DFT results

Ru(0001), with a quarter layer of O in hcp hollows (2×2), reaction Ru(EtCp)2 → Ru(EtCp)* + EtCp* (dissociative adsorption), 1.01 nm² cell | rev-vdW-DF2//r²SCAN+rVV10 (remark: r2SCAN+rVV10 missed its lab check on barriers) | activation barrier (from the adsorbed state): 1.07 eV | transition-state energy (relative to the separated reactants): -0.18 eV | reverse barrier: 0.88 eV | overall barrier (largest rise from any state to a later one): 1.07 eV
adsorbed HfCl4 on 4H-SiC(000-1):H with every surface C site bearing one H, intact molecule, surface coverage 1.02 nm^-2 | r²SCAN+rVV10 | deformation energy of the surface: 0.00 eV | deformation energy of the adsorbate: 0.00 eV | interaction energy of the deformed adsorbate and surface: -0.38 eV | nonlocal dispersion term of the adsorption energy: -0.31 eV | zero-point energy change on adsorption: 0.01 eV | highest harmonic wavenumber of the adsorbate: 399 cm-1
Al7BN8 [Cm], Hf on Al's site, an ordered alloy, on the 4b site with 4 N neighbours at a mean 1.90 Å | HSE06 hybrid DFT (remark: a lower state may be missing; this method missed its lab check on levels) | emission width at 300 K (hole capture at charge 0): 0.72 eV
low-density amorphous InGaZnO4 (5.53 g/cm³), Zn atom (neighbours O at 1.88, 1.94, 2.05 and 2.06 Å; nearest metal Zn at 2.91 Å; 4.56 Å from the defect) at an O vacancy (charge +1; the missing O was bonded to 1 In and 2 Ga; nearest metals Ga at 1.7 Å, In at 2.2 Å, Ga at 2.5 Å, Zn at 3.0 Å and Ga at 3.5 Å) | LAK on r²SCAN geometries (remark: not checked against measurements; a learned potential made the glass; it may ionize in a larger cell; the isotropic part lacks core polarization; this form is never the stable one in HSE06) | isotropic ⁶⁷Zn hyperfine coupling: 21.8 MHz | principal ⁶⁷Zn hyperfine value (smallest in size): 21.0 MHz | principal ⁶⁷Zn hyperfine value (middle in size): 21.2 MHz | principal ⁶⁷Zn hyperfine value (largest in size): 23.2 MHz
a-InGaO (In:Ga = 3:1), O atom (bonded to 1 In and 2 Ga; to 2 In and 1 Ga without the defect; 2.46 Å from the defect) at an O vacancy holding one H (charge -1; as H on metal; the missing O was bonded to 2 In and 1 Ga; nearest metals In at 2.0 Å, In at 2.0 Å, In at 3.4 Å, In at 3.4 Å and In at 3.5 Å) | r2SCAN meta-GGA (remark: such values missed their lab check; a learned potential made the glass; metals trap two of the electrons, and in HSE06 such forms are almost never as stable as charge +1) | quadrupole coupling C_Q of ¹⁷O: 5.55 MHz | field-gradient asymmetry η: 0.29
bilayer of WSSe (Se-W-S from the bottom) on MoSe2 in AbA AbA stacking, atomic planes listed from the bottom, A/B/C for anions, layers strained to share one in-plane unit cell | r²SCAN+rVV10 (remark: not checked against measurements) | energy relative to AbA BcB stacking: 65.85 meV per unit cell | interlayer spacing between the facing atomic planes: 3.876 Å | electrostatic potential step (vacuum above minus below): -683.4 mV
a-InGaO (In:Ga = 2:1), O atom (bonded to 1 In and 2 Ga; 3.09 Å from the defect) at an O vacancy (charge 0; the missing O was bonded to 3 In and 1 Ga; nearest metals In at 1.7 Å, In at 2.0 Å, Ga at 2.2 Å, In at 2.7 Å and Ga at 3.3 Å) | HSE06 on r²SCAN geometries (remark: such values missed their lab check; a learned potential made the glass; includes a lasting rearrangement of the glass) | quadrupole coupling C_Q of ¹⁷O: 4.38 MHz
amorphous hydrogenated silicon carbonitride (a-SiCN:H) containing 21 at.% hydrogen (Si46N32C26H28 model), reaction Si-C + NH3 → Si-NH2 + H-C of one molecule with one Si-C bond, transition structure for one typical scissile bond (originally 1.9 Å), attack at Si bearing 2 N and 2 C, leaving-group C attached to 2 H and 2 Si at 107°, 110° and 112° to the intact bond | r²SCAN+rVV10 (remark: the glass is a bond-switching model; the highest of 2 saddles; a higher saddle may lie on the way) | Bader charge of the attacked Si: 2.98 e | Bader charge of the leaving C: -1.15 e | Bader charge of the molecule's N: -1.56 e | Bader charge of the transferred H: 0.48 e
SiH2N(CH3)2 adsorbed on Si-terminated C49-TiSi2(021) (axes a < c < b) | rev-vdW-DF2 | net Bader charge on the adsorbate: -0.64 e | work function change on adsorption (one adsorbate per 1.36 nm²): -0.70 eV | highest harmonic wavenumber of the adsorbate: 3031 cm-1
gaseous TaCl2(OEt)⁻, doublet, anion of: dichloro(ethoxo)tantalum | ωB97M-V//ωB97X-D3(BJ) | electronic energy of the quartet relative to the doublet: 0.29 eV
reaction Si(OH)2F-SiH3 + HF2⁻ (Si-Si cleavage, aqueous, Si cluster model), 3 added explicit waters, c(etchant) = 1 mol/L, along the associative path | LC-ωPBE-D3(BJ)/SMD//B3LYP-D4 (remark: this method missed its lab check) | Gibbs energy of the reactant complex relative to the separated reactants (25 °C): 14.8 kJ/mol | Gibbs energy of the first transition state relative to the separated reactants (Si-F forms, 25 °C): 30.3 kJ/mol | Gibbs energy of the first intermediate relative to the separated reactants (adduct, 25 °C): 15.4 kJ/mol | Gibbs energy of the second transition state relative to the separated reactants (Si-Si breaks, 25 °C): 87.3 kJ/mol | Gibbs energy of the second intermediate relative to the separated reactants (with the bond broken and a new group on the center, 25 °C): 61.7 kJ/mol | Gibbs energy of the product complex relative to the separated reactants (25 °C): -108.0 kJ/mol
HfZrO4 [Cmmm], Na on Zr's site | r²SCAN with HSE06 band edges + a polaron self-interaction correction (remark: a charge may not be stable; such peaks were too low in GaN) | emission peak if radiative (electron capture at charge -2): 2.85 eV
the reaction cyclo[C(CHC)CCCHCH]* → cyclo[CCCCHCH]* + CHC* on Al-terminated RuAl(100) | r²SCAN+rVV10//rev-vdW-DF2 (remark: the same calculation in rev-vdW-DF2 missed its lab check) | activation barrier from the adsorbed reactant: 1.98 eV
gas-phase reaction MoCp(CO)2(NO) → MoCp(CO)(NO) + CO | CCSD(T)//PBE0-D3(BJ) (remark: a ground state's spin is unsure) | bond dissociation enthalpy at 298 K: 205.2 kJ/mol
gaseous GeH(CF3), name: hydrido(trifluoromethyl)germanium | ωB97M-V//ωB97X-D3(BJ) | change in the cation's energy on relaxing from the neutral's geometry: -0.56 eV | change in the anion's energy on relaxing from the neutral's geometry: -0.10 eV
Si [Fd-3m], In on Si's site at the intrinsic stacking fault on (111), charge -1 | r²SCAN (VASP) (remark: not checked against measurements) | segregation energy (on the site nearest the fault plane, negative if bound): -0.110 eV
hydroxylated monoclinic ZrO2(-111), with 4.5 bridging OH per nm², reaction aniline → NHPh* + H* (by N-H scission), 1.33 nm² cell, gas at 10 Pa | transition-state theory on rev-vdW-DF2//r²SCAN+rVV10 (remark: this method missed its lab check on sticking probabilities; includes a rearrangement of the surface; with estimated vibrations) | log10 of the rate constant of the reaction from the adsorbed state in s⁻¹ (250 °C): 4.9
O interstitial in amorphous In-Ga-O (In:Ga = 1:2), at a site where it rests at charge 0 as a peroxide ion, with O bonded to Ga at 1.82 Å, and O bonded to Ga at 1.81 Å, Ga at 2.22 Å, Fermi level at the conduction band minimum, against ½O2 | HSE06 hybrid DFT (remark: a learned potential made the glass; not checked against measurements, and a related check on crystals missed; one site in one model; includes a lasting rearrangement of the glass) | formation energy (charge -2): -1.75 eV
reaction Ir(acac)(CO)2* → Ir(acac)(CO)* + CO* on Ir(111) precovered with 6.2 CH3 per nm², 1.61 nm² cell, acac: acetylacetonate | harmonic transition-state theory on rev-vdW-DF2 (remark: this method missed its lab check on clean surfaces' barriers; may be too fast, as any rise to the separated fragments isn't counted) | log10 of the forward rate constant in s⁻¹ (200 °C): 8.9 | log10 of the forward rate constant in s⁻¹ (300 °C): 9.6 | log10 of the forward rate constant in s⁻¹ (400 °C): 10.2 | log10 of the reaction probability per collision from the gas (300 °C, if the layer doesn't block it): 0.0
single Hf adatom on a defect-free, free-standing h-BN monolayer | r²SCAN+rVV10 (remark: not checked against measurements) | barrier to pass through the sheet from where it lands: 3.60 eV
the reaction Al(CH3CH(CH2)CH3)2* + TiI4* → Al(CH3CH(CH2)CH3)2I* + TiI3* on Al-terminated γ-TiAl(110) | rev-vdW-DF2 (remark: this method missed its lab check; an adsorbed state has a lower form, perhaps behind a barrier; the program warned about an electronic state; close to its periodic image, so may depend on the cell's size; a lower minimum lies just before the saddle; no saddle was found on the path; the top lies below the separated reactants or products) | energy of the proposed path's top above the separately adsorbed reactants: -1.44 eV
the gas-phase dissociative electron attachment e⁻ + CF3COF → CF3 + FCO⁻ (much stretched), parent molecule: trifluoroacetyl fluoride | PBE0-D3(BJ)//ωB97X-D3(BJ) (remark: not checked against measurements) | thermochemical threshold energy at 0 K: 1.63 eV
an isolated pair of neutral Mg and Zr atoms, lowest electronic state found, relative to the separate atoms | scalar-relativistic CCSD(T) (remark: not checked against measurements; less sure, as one determinant describes the pair poorly) | interaction energy (2.4 Å apart): 0.822 eV
NF3 adsorbed on hydroxylated monoclinic HfO2(-111), with 2.3 terminal OH and 2.3 bridging OH per nm², coverage 0.76 per nm², intact | RPBE-D3//r²SCAN+rVV10 (remark: not checked against measurements; at best metastable, as a reacted form is lower in r2SCAN+rVV10) | adsorption energy (negative if bound): -0.17 eV
Si0.5Ge0.5(100)-(2×1), with one Cl on each dimer atom, recoil ejection of SiCl from the surface, kick along the outward normal to the group SiCl as a whole, which has 3 Si-Ge bonds to the surface and whose Si lies 2.03 Å below the highest atom, 1.22 nm² cell at 0 K | r²SCAN+rVV10 on r²SCAN geometries (remark: not checked against measurements) | frozen-atom removal energy (to take neutral SiCl far away with every atom frozen): 5.88 eV
SiCl overlayer on Pt(111), slab cell with a surface area of 1.29 nm² | optB88-vdW//rev-vdW-DF2 (remark: the surface itself rearranges) | mean formation energy per adsorbate (4.7 per nm², against SiH4(g), HCl(g) and H2(g)): -3.05 eV | mean formation energy per adsorbate (7.8 per nm², against SiH4(g), HCl(g) and H2(g)): -2.73 eV
HF adsorbed on Si-terminated TaSi2(10-12) | r²SCAN+rVV10//rev-vdW-DF2 (remark: the same calculation in rev-vdW-DF2 missed its lab check on binding energies) | harmonic free energy of adsorption at 10 Pa (200 °C): 0.69 eV | harmonic free energy of adsorption at 10 Pa (300 °C): 0.87 eV | harmonic free energy of adsorption at 10 Pa (400 °C): 1.05 eV
gas-phase dissociative electron attachment e⁻ + ZnH(OEt) → ZnH + OEt⁻ | CCSD(T)//ωB97X-D3(BJ) (remark: not checked against measurements) | thermochemical threshold energy at 0 K: 2.28 eV
H2S adsorbed on bare cubic TaN(100), distorted, coverage 0.65 per nm², reacted: split into SH (on Ta) and H (on Ta), 1 S-H bond opened | rev-vdW-DF2 (remark: the same calculation in r2SCAN+rVV10 missed its lab check; the thin slab distorts; the surface is metastable, as it has a lower form; other products may be lower) | reactive adsorption energy from the gas (negative if exothermic): -2.34 eV
amorphous indium gallium zinc oxide with an atomic ratio of In:Ga:Zn = 1:1:4, O atom (bonded to 2 In and 2 Zn; 3.60 Å from the defect) at an O vacancy (charge +2; the missing O was bonded to 1 In and 3 Zn; nearest metals Zn at 1.9 Å, Zn at 2.1 Å, In at 2.2 Å, Zn at 2.5 Å and Zn at 3.6 Å) | r2SCAN meta-GGA (remark: such values missed their lab check; a learned potential made the glass; the sign means little, as η is near 1) | quadrupole coupling C_Q of ¹⁷O: -1.87 MHz | field-gradient asymmetry η: 0.94
amorphous indium gallium zinc oxide with an atomic ratio of In:Ga:Zn = 3:1:1, In atom (with a share of the trapped electrons; neighbours O at 2.06, 2.24 and 2.25 Å; nearest metal In at 2.89 Å; 4.09 Å from the defect) at interstitial H (charge -1; as a hydroxyl; nearest metals Zn at 2.3 Å, Zn at 2.5 Å, In at 2.5 Å, In at 2.8 Å and Ga at 3.0 Å) | r2SCAN meta-GGA (remark: a learned potential made the glass; metals trap two of the electrons, and in HSE06 such forms are almost never as stable as charge +1; includes a lasting rearrangement of the glass) | gain of s electrons in the atom's sphere (relative to the same atom without the defect): 0.23
H-terminated AlN(0001), reaction NH3(g) + H* → NH2* + H2(g) (exchange with a surface group; the molecule's H atom bonds to the surface group's H atom, and the rest of the molecule stays on the surface) at a surface Al atom, θ_H = 0.75 ML, cell area 1.00 nm² | RPBE//r²SCAN+rVV10 (remark: not checked against measurements) | activation barrier (from the adsorbed state): 1.39 eV | transition-state energy (relative to the separated reactants): -0.59 eV | reverse barrier (from the adsorbed products): 0.63 eV